Computed values

When hexagonal K₆CdTe₄ [P6₃mc, #186] is calculated with r2SCAN+rVV10 and r2SCAN, the highest longitudinal piezoelectric constant e is 0.46 C/m2, the maximum longitudinal piezoelectric voltage coefficient g33* is 698 mV m/N, the largest electromechanical coupling k_t² is 18.8 %, the maximum thickness-shear-mode (TSM) coupling coefficient k² is 23.7 %, the maximum e31,f is 0.58 C/m2 and the maximum energy harvesting figure of merit is 3.9 GPa.

When CsCl-type CsBr [Pm-3m] (at 300 K) is calculated with r2SCAN+rVV10, the 50% quantile of the κL-weighted phonon frequency distribution for a 100 nm grain size is 47 cm-1 and the 90% quantile of the κL-weighted phonon frequency distribution for a 100 nm grain size is 73 cm-1.

We ran r²SCAN on orthorhombic AgTiF₅ [Immm, #71] (remark: has imaginary modes) and found that its static εr is 17.

When Pr(HF)(BF4)2F [P21/m] is calculated with r²SCAN, the frequency of the most intense IR-active phonon is 3288 cm-1, the IR intensity of the most intense mode is 2331 km/mol, the summed IR intensity ΣI_IR is 8620 km/mol and the highest polar longitudinal optical phonon frequency is 3342 cm-1.

When orthorhombic CsIO₃ [Pmn2₁, #31] (at 300 K) is calculated with r²SCAN, the median free path ℓ of the phonons that carry heat is 7.1 nm, the median phonon group velocity (heat-carrying modes) is 1.5 km/s and the median τph (heat carriers) is 4.3 ps.

When SrMnTeO6 [P312] (at 300 K) is calculated with r2SCAN+U, the cubic anharmonic force as a percentage of the harmonic force at classical thermal displacements is 13, the percent 4-phonon contribution to τ⁻¹ of heat-carrying phonons is 5 and the coherences' conductivity κC as a percentage of total lattice thermal conductivity is 2.

We ran r²SCAN on FeAl2Se3S [P1] (at 600 K) and found that its grain-interior phonon thermal conductivity parallel to a at 100 nm grain size is 1.9 W m⁻¹ K⁻¹, its κL along b in a single 100 nm grain is 2.0 W m⁻¹ K⁻¹ and its c-axis lattice thermal conductivity of a single 100 nm grain is 2.3 W m⁻¹ K⁻¹.

When tetragonal CoMn₂O₄ [I4₁/amd, #141] (at 300 K) is calculated with r2SCAN+U, the 50% quantile of the κL-weighted phonon frequency distribution for a 100 nm grain size is 100 cm-1 and the 90% quantile of the κL-weighted phonon frequency distribution for a 100 nm grain size is 315 cm-1.

We ran r²SCAN on Cu2CdSiSeS3 [Cm] (at 300 K) and found that its cubic anharmonic force as a percentage of the harmonic force at classical thermal displacements is 21, its percent 4-phonon contribution to τ⁻¹ of heat-carrying phonons is 16 and its coherences' conductivity κC as a percentage of total lattice thermal conductivity is 3.

When orthorhombic HgZn₃Se₄ [Pmn2₁, #31] is calculated with r²SCAN, the Fröhlich-model mass m* of valence-band holes is 0.55 mₑ and the electron effective mass in the Fröhlich model is 0.10 mₑ.

When rhombohedral NaCrSe₂ [R3̄m, #166] (at 600 K) is calculated with r²SCAN, the median speed of the phonons responsible for heat conduction along the easiest heat-flow direction is 1.9 km/s and the τ_median of heat carriers along the axis of largest κ is 4.1 ps.

When Sr3Mo2N6 [Imm2] is calculated with r²SCAN, the highest longitudinal piezoelectric constant e is 1.82 C/m2, the maximum longitudinal piezoelectric strain coefficient is 214 pC/N, the largest shear component of the piezoelectric strain tensor is 213 pC/N, the absolute value of the hydrostatic piezoelectric charge coefficient is 91.6 pC/N, the maximum longitudinal piezoelectric voltage coefficient g33* is 433 mV m/N and the largest electromechanical coupling k_t² is 34.4 %.